{"formula": "reaction Ru(PhEt)(chd)* → Ru(cyclo[CH2CHCHCHCHCH])(PhEt)* + H* on Ru(10-15) precovered with 5.9 CO per nm²", "case": "1.69 nm² cell, PhEt: ethylbenzene, chd: 1,3-cyclohexadiene", "xc": "harmonic transition-state theory on r2SCAN+rVV10//rev-vdW-DF2", "remark": "the same calculation in rev-vdW-DF2 missed its lab check on clean surfaces' barriers; may be too fast, as any rise to the separated fragments isn't counted", "base-10 logarithm of the reaction probability per incident gas molecule at 300 °C, if not blocked by the layer": 0.0}
{"formula": "gas-phase abstraction pathway from WOF₄ + SiCl₃ to WOF₃ + SiCl₃F", "xc": "CCSD(T)//ωB97X-D3(BJ)", "remark": "the same calculation in ωB97M-V missed its lab check on transition metals' reaction enthalpies; strong spin-orbit coupling is left out", "heat of reaction ΔH at 298 K [kJ mol⁻¹]": -108.2}
{"formula": "β-Si3N4", "sg": "P63/m", "case": "B on Si's site next to Ge on Si's site, charge 0, spin 1/2, about Cs symmetry, nucleus: Si with 4 N at 1.73 to 1.76 Å, 3.22 Å from the atom with the most spin, mean of 2 alike", "xc": "DD-PBE0 on HSE06 geometries", "remark": "the isotropic part lacks core polarization", "²⁹Si Fermi contact term [MHz]": 4.42, "axial spin-dipolar term b of the ²⁹Si A-tensor (A∥ = a_iso + 2b) [MHz]": -0.57}
{"formula": "an O vacancy with added 2 F near the interface of monoclinic HfO2(001) on amorphous SiO2", "case": "2.5 Å into the monoclinic HfO2 from interface 1", "xc": "HSE06 hybrid DFT", "remark": "one site in one model", "net spin magnetic moment in charge state +1 [Bohr magnetons]": 1, "largest Hirshfeld-projected spin on any one atom, an O atom, charge state +1 [Bohr magnetons]": 0.82}
{"formula": "α-phase Al₂O₃(0001) surface after hydroxylation, with an areal density of bridging OH of 15.3 nm⁻²", "case": "reaction O-H* + Sb(OEt)3 → O-Sb(OEt)2* + EtOH (first ligand exchange), 1.37 nm² surface cell", "xc": "r2SCAN+rVV10", "length of the newly formed Sb-O bond in the product [Å]": 1.94}
{"formula": "c-diindium trioxide", "case": "oxygen-site arsenic (AsO), charge +2, spin 1/2, about C1 symmetry, nucleus: O with 4 In at 2.14 to 2.24 Å, 3.56 Å from the atom with the most spin", "xc": "HSE06 hybrid DFT", "remark": "this charge is never the stable one", "isotropic part of the ¹⁷O hyperfine tensor [MHz]": -12.2, "uniaxial hyperfine constant b of the oxygen-17 nucleus (A∥ = a + 2b) [MHz]": -5.54, "eQV_zz/h at the ¹⁷O nucleus [MHz]": 1.63, "EFG asymmetry parameter η": 0.47, "∫(ρ↑ − ρ↓) dV over the atom's Voronoi cell [electrons]": 0.037, "N_s↑ − N_s↓ in the atom's PAW sphere [electrons]": 0.002}
{"formula": "In on Hf's site near the interface of amorphous HfO2 on amorphous InGa3Zn2O8", "case": "5.7 Å into the amorphous HfO2 from interface 1, at a site bonded to 7 O", "xc": "HSE06 hybrid DFT", "remark": "one site in one model", "net spin magnetic moment in charge state +1 [Bohr magnetons]": 0.00, "minimum bond length at the In atom (In–O bond), charge state +1 [Å]": 2.129, "IAO partial charge on In (charge state +1) [e]": 1.21}
{"formula": "surface reaction SiHCl₃* → SiHCl₂* + Cl* on the silicon-terminated (111) face of C54-phase TiSi₂ at an initial CH₃CH(CH₃)O coverage of 4.4 per nm²", "case": "surface cell area 1.36 nm²", "xc": "rev-vdW-DF2", "remark": "this method missed its lab check on clean surfaces' barriers; the surface itself rearranges; the layer rearranges into a higher form than its reference, and a lower one may exist; an adsorbed state may be short-lived; the layer has a lower arrangement that the search missed; counts from the reactant's rearranged layer; the search may have missed a lower arrangement of the layer; the barrier may be too low, as DFT didn't follow the whole path; a lower path may have been missed", "reverse activation barrier from the separately adsorbed products [eV]": 0.91}
{"formula": "Al₃Os₂", "sg": "I4/mmm", "case": "free-standing [100] nanowire (d = 1.5 nm), Al₂₄Os₁₆ per period, 40 atoms in total", "xc": "PBEsol + non-self-consistent spin-orbit coupling on rescaled r2SCAN geometries", "remark": "functionals differ widely on its moments; its moments gain little, and may vanish with more k-points", "density of states at the Fermi level [states/(eV atom)]": 0.460}
{"formula": "reaction Cu(iPr-amd)* → Cu* + iPr-amd* on Al-terminated θ-CuAl2(001) precovered with 5.5 C2H5 per nm²", "case": "1.83 nm² cell, iPr-amd: N,N'-diisopropylacetamidinate", "xc": "rev-vdW-DF2", "remark": "the surface itself rearranges; the layer rearranges into a higher form than its reference, and a lower one may exist", "transition-state Cu–N bond length for the bond being broken [Å]": 2.92, "magnitude of the imaginary vibrational wavenumber at the saddle point, slab kept rigid [cm-1]": 46, "ΔE_ZPE‡ for the forward reaction [eV]": -0.04}
{"formula": "aniline adsorbed on AlN(10-10), with one NH2 on each top Al and one H on each top N", "case": "coverage 1.08 per nm², intact", "xc": "HSE06-D3//r2SCAN+rVV10", "remark": "not checked against measurements", "adsorption energy (negative if bound) [eV]": -0.71}
{"formula": "amorphous GeSe2", "case": "one He atom, at one cell's bottleneck, centred 2.58 Å from the nearest atom of the undisturbed glass, closest contact He to Se 2.72 Å", "xc": "PBE0-D3(BJ) on r2SCAN+rVV10 geometries", "remark": "not checked against measurements; a learned potential made the glass", "energy barrier for permeation from the gas phase to the highest saddle point on the most favourable path through the glass [eV]": 0.25, "diffusion activation energy E_D (maximum along the most favourable pathway through the glass, measured from the most stable site) [eV]": 0.29}
{"formula": "BN", "sg": "P63mc", "case": "wurtzite structure, in tension along [10-10], other stresses relaxed", "xc": "DFT (PBEsol)", "remark": "not checked against measurements", "ε_eng at peak tensile stress [%]": 12.5}
{"formula": "near-interface C dangling bond with three Si back-bonds at SiO₂/4H-SiC(11̄00)", "case": "1.2 Å into the 4H-SiC from interface 2, total charge 0, reaction: C• + H2 → C-H + H", "xc": "HSE06 hybrid DFT", "remark": "one path at one site in one model; this method missed its lab check", "barrier for the forward reaction [eV]": 0.77, "barrier height for the reverse reaction [eV]": 0.65, "reaction energy, ΔE [eV]": 0.12}
{"formula": "gas-phase proton-transfer reaction GeH₃NH₂ + NH₃ → GeH₂(NH₂)₂ + H₂", "xc": "transition-state theory with Eckart tunneling on ωB97M-V//ωB97X-D3(BJ)", "remark": "this method missed its lab check on rates", "log10(k_∞/cm³ molecule⁻¹ s⁻¹) at 100 °C": -38.5, "log10(k_∞/cm³ molecule⁻¹ s⁻¹) at 200 °C": -33.4, "log10(k_∞/cm³ molecule⁻¹ s⁻¹) at 300 °C": -29.9, "log10(k_∞/cm³ molecule⁻¹ s⁻¹) at 400 °C": -27.4}
{"formula": "HCl-modified H-Si(110) (originally one H on each top Si, 2.4 HCl/nm² added)", "case": "recoil ejection of SiHCl2 from the surface, whole SiHCl₂ group kicked along the outward surface normal, 1 Si–Si bond to the surface, group's Si atom 1.19 Å below the topmost atom, 1.25 nm² cell, 0 K", "xc": "RPBE on r2SCAN geometries", "remark": "the same calculation in r2SCAN missed its lab check on differences between elements' cohesive energies", "unrelaxed binding energy of SiHCl₂ (cost of removal as a neutral unit, all atoms fixed) [eV]": 2.69}
{"formula": "monoclinic gallium sesquioxide", "case": "gallium self-interstitial neighboring gallium-site magnesium (Gaᵢ–Mg(Ga)), charge +1, spin 1/2, on the Ga site with 6 O at a mean 2.00 Å, about C1 symmetry, nucleus: Mg with 6 O at 2.01 to 2.17 Å, part of the defect, 3.22 Å from the atom with the most spin", "xc": "DD-PBE0 on HSE06 geometries", "remark": "this charge is never the stable one; the isotropic part lacks core polarization", "²⁵Mg isotropic hyperfine coupling constant [MHz]": 0.09, "b(²⁵Mg) = (A∥ − a)/2 [MHz]": -0.10}
{"formula": "AlAs₈Ga₇", "sg": "F4̄3m", "case": "gallium-site lead (PbGa), alloy with ordered site occupancy, 4a crystallographic site with 4 adjacent arsenic atoms, 2.46 Å away on average", "xc": "DD-RSH-CAM", "remark": "a charge may not be stable; this method missed its lab check on levels", "luminescence band width at 300 K for capture of a hole by the defect with charge 0 [eV]": 0.21}
{"formula": "GaN(101̄0) clean surface", "case": "reaction C3H8(g) → CH(CH3)2* + H* (dissociative adsorption; CH(CH3)2 goes to the Ga atom and H to the N atom) at two top atoms that face each other across a trough (bare Ga and bare N), 1.32 nm² surface cell", "xc": "ωB97M-V//r2SCAN+rVV10", "remark": "not checked against measurements", "adsorption energy before reaction (negative if bound) [eV]": -0.53, "reaction energy ΔE, separated reactants → product [eV]": -1.18}
{"formula": "calcium difluoride", "sg": "Fm3̄m", "case": "vanadium interstitial migration, path: the lowest for long-range travel, charge +2", "xc": "r2SCAN meta-GGA", "remark": "depends on the cell's size; not checked against measurements", "activation energy for migration [eV]": 2.55, "activation volume for migration (positive when the barrier increases with pressure) [Å³]": 13.0}
{"formula": "metathesis reaction B(CH₂CH₃)(CH₃)₂ + Zn(C₂H₅)₂ → B(CH₂CH₃)₂(CH₃) + Zn(C₂H₅)(CH₃) in the gas phase", "xc": "ωB97M-V//ωB97X-D3(BJ)", "remark": "not checked against measurements", "heat of reaction ΔH at 298 K [kJ mol⁻¹]": -12.9, "reaction Gibbs free energy (T = 100 °C, p = 1 bar) [kJ mol⁻¹]": -12.8, "reaction Gibbs free energy (T = 200 °C, p = 1 bar) [kJ mol⁻¹]": -12.9, "reaction Gibbs free energy (T = 300 °C, p = 1 bar) [kJ mol⁻¹]": -13.0, "reaction Gibbs free energy (T = 400 °C, p = 1 bar) [kJ mol⁻¹]": -13.1}
{"formula": "InGaZnO₄ (amorphous, 6.9 surface OH per nm²)", "case": "Al atom (in C2H6AlO; bonded to O and C, and to 2 O of the surface) of the adsorbed product of the step O-AlEt2* + H2O → O-AlEt(OH)* + C2H6 (earlier: AlEt3 monomer binds at O-H and loses Et as C2H6), surface concentration Γ = 0.86 nm⁻²", "xc": "r2SCAN ΔSCF on r2SCAN+rVV10 geometries", "remark": "not checked against measurements; one small patch, and a learned potential made the glass; the surface is metastable, as it has a lower form; the product may have lower forms", "aluminum 2p3/2 binding energy minus that of aluminum bonded to 3 carbon atoms in gaseous AlEt3 [eV]": -1.09, "initial-state part of the Al 2p3/2 shift (relative to Al bonded to 3 C in gaseous AlEt3) [eV]": -0.36, "final-state (screening) part of the Al 2p3/2 shift (relative to Al bonded to 3 C in gaseous AlEt3) [eV]": -0.73}
{"formula": "SH/H-terminated Ge(100)-(2×1), one SH and one H per dimer, with the SH groups all on one side of the row", "case": "etch step (*Ge)2(*GeH)Ge(SH) + HCl(g) → (*Ge)(*GeH)GeCl(SH) + *GeH (HCl breaking the Ge-Ge back bond), site Ge, bonds at the start: S 2.26 Å, Ge 2.45 Å, Ge 2.46 Å, Ge 2.50 Å, 1.28 nm² cell", "xc": "r2SCAN+rVV10", "new Ge–Cl bond length in the product [Å]": 2.21, "new Ge–H bond length in the product [Å]": 1.53}
{"formula": "one Se atom on free-standing graphene with a divacancy whose 4 rim atoms each carry one H", "xc": "HSE06-D3(BJ) on r2SCAN+rVV10 geometries", "remark": "r2SCAN+rVV10 missed the one such barrier measured; the atom probably desorbs more easily than it passes; partly strain, at r2SCAN+rVV10's lattice constant", "energy barrier for passing through the sheet from the landing site [eV]": 2.20}
{"formula": "aqueous cleavage of the Si-O bond of Si-OH at a corner of the cube Si8O12, whose other corners bear H (a cluster model of SiO2) by HF", "case": "extra explicit waters: 3, etchant: 1 M, mechanism: associative", "xc": "ωB97M-V/C-PCM//B3LYP-D4", "remark": "this method missed its lab check; in ωB97M-V/SMD it lies below a neighboring minimum, so is no barrier from that side", "relative Gibbs energy of TS3 (Si-O scission, 25 °C, separated reactants = 0) [kJ mol⁻¹]": 45.1}
{"formula": "HO₂⁻ oxidation of the Si–H bond in SiH₂(NH₂)-H in water (cluster model of H-rich nitride or polysilazane)", "case": "1 M etchant, +3 explicit H2O, multi-step oxidation", "xc": "ωB97M-V/C-PCM//B3LYP-D4", "remark": "this method missed its lab check; probably overstates the barrier, as another protonated group would leave first; probably too high, as this functional overestimates saddles with a long O-O bond", "maximum Gibbs energy rise from the reactants or any minimum to a later transition state at 25 °C [kJ mol⁻¹]": 67.3, "log10 of the pseudo-first-order Eyring rate constant per bond in s⁻¹ at 25 °C and 1 mol/L etchant": 1.0}
{"formula": "an O vacancy near the interface of amorphous Y2O3 on amorphous SiO2", "case": "0.7 Å into the amorphous Y2O3 from interface 1, at a site bonded to 1 Si + 3 Y", "xc": "r2SCAN meta-GGA", "remark": "one site in one model; a nearby site is lower; a lower state of another sort isn't counted; a lower structure may be missing; the same calculation in HSE06 missed its lab check", "Fermi level above the amorphous Y₂O₃ VBM at which charge states +2 and +1 have equal formation energy [eV]": 1.26}
{"formula": "gallium monoarsenide", "case": "gallium-site silicon neighboring arsenic-site silicon (SiGa–SiAs), minimum-energy configuration at every charge state", "xc": "HSE06 hybrid DFT", "ΔE^f (q = 0, hydrostatic, ΔV/V_0 = -1.5%) [meV]": -36, "ΔE^f (q = 0, hydrostatic, ΔV/V_0 = +1.5%) [meV]": 35, "change in defect formation energy at -2% biaxial strain in the (001) plane, most favorable orientation, charge state 0 [meV]": -55, "change in defect formation energy at +2% biaxial strain in the (001) plane, most favorable orientation, charge state 0 [meV]": 55, "change in defect formation energy at -1% strain under uniaxial stress along [110] for charge state 0, most favorable orientation [meV]": -14, "change in defect formation energy at +1% strain under uniaxial stress along [110] for charge state 0, most favorable orientation [meV]": 13}
{"formula": "molybdenum hemicarbide", "sg": "Pbcn", "case": "oxygen interstitial migration, direction of maximum diffusivity [001], in O₂ at 1 bar, extrapolated from infinite dilution, compound phases not considered", "xc": "RPBE + harmonic transition-state theory on rescaled r2SCAN geometries and vibrations", "remark": "not checked against measurements; the lowest interstitial has a host atom off its site, which may take a high barrier to reach; in the undisturbed crystal it would dissolve less, bind to vacancies more strongly and perhaps move faster; reaching this path from the most stable site may cost more", "log10 permeability in atoms/(m·s) at 100 °C": 4.0, "log10 permeability in atoms/(m·s) at 400 °C": 9.8, "log10 permeability in atoms/(m·s) at 800 °C": 12.6}
{"formula": "pristine Ir(111) slab", "case": "band of the antisymmetric C-H stretch of CH3 bonded to Si (6 modes per cell) at the reacting site after the step SiHMe3 → SiMe3* + H*, cell area 1.0 nm²", "xc": "r2SCAN+rVV10", "remark": "not checked against measurements; the product may have lower forms", "integrated IR absorption intensity per cell, polarised along the surface normal [km/mol]": 28}
{"formula": "RuTi", "sg": "Pm3̄m", "case": "vacancy-mediated migration of silicon, Ti-site substitutional–vacancy pair, vacancy also on the Ti site", "xc": "RPBE on r2SCAN geometries", "remark": "the same calculation in r2SCAN missed its lab check; an upper bound", "Q at fixed vacancy concentration [eV]": 2.53}
{"formula": "CCHCHC* dissociation into CHCHC* and C* on Si-terminated h-MoSi₂(101̄1)", "xc": "harmonic transition-state theory on RPBE//rev-vdW-DF2", "log10 of the forward rate constant in s⁻¹ at 200 °C": 0.6, "log10 of the forward rate constant in s⁻¹ at 300 °C": 2.9, "log10 of the forward rate constant in s⁻¹ at 400 °C": 4.5, "log₁₀(k_−1/s⁻¹), reverse step, per site with θ = 1 for each reacting adsorbate, T = 300 °C": 1.4}